CoNi5 (P2/m), (001)-oriented surface, 6.0-Å-thick slab | EAM (force field) | surface energy: 2.22 J/m²
CsVSe2 (C2/c), (001)-oriented surface, 5.3-Å-thick slab | r²SCAN+rVV10 (remark: doubtful: it includes the strain energy of another functional's geometry) | surface energy: 0.53 J/m²
MgPb2SSe2 (Imm2), (100) surface, 10.2 Å film | vdW-DF3-opt2 (remark: doubtful: it includes the strain energy of another functional's geometry) | surface energy: 0.72 J/m²
Fe4Pt2Pd3 (C2/m), (001)-oriented surface, 15.3-Å-thick slab | DFT-LDA (remark: doubtful: it includes the strain energy of another functional's geometry) | surface energy: 2.46 J/m²
Ba2N2At (C2/c), (010)-oriented surface, 6.6-Å-thick slab | rev-vdW-DF2 (remark: doubtful: it includes the strain energy of another functional's geometry) | surface energy: 0.51 J/m²
Ti4Nb4Rh (I4/mmm), (100)-oriented surface, 9.6-Å-thick slab | rev-vdW-DF2 (remark: doubtful: it includes the strain energy of another functional's geometry) | surface energy: 2.21 J/m²
Nb4Ru5Ir (P-1), (100) surface, 8.9 Å film | HSE (remark: doubtful: it includes the strain energy of another functional's geometry) | surface energy: 2.55 J/m²
BeGeSb2 (I-42d), (110)-oriented surface, 10.3-Å-thick slab | GGA-PBEsol | surface energy: 0.79 J/m²
GaAlP2 (R-3m), (11-20) surface, 9.6 Å film | MACE-MPA-0 (machine-learned potential) | surface energy: 0.77 J/m²
CaLa2Ni2 (Cmmm), (100)-oriented surface, 4.1-Å-thick slab | GGA-PBEsol | surface energy: 0.88 J/m²
Hf2S3 (R-3), (11-20)-oriented surface, 12.1-Å-thick slab | r²SCAN | surface energy: 0.87 J/m²
IrRh2CoAl4 (R-3m), (10-10)-oriented surface, 6.0-Å-thick slab | HSE (remark: doubtful: it includes the strain energy of another functional's geometry) | surface energy: 2.17 J/m²